Calculated properties

We ran GGA-PBEsol on Ge₂Sb₂Se₂Te₃ [No. 8] (-2.4% (001) biaxial strain) and found that its calculated band gap is 0.00 eV.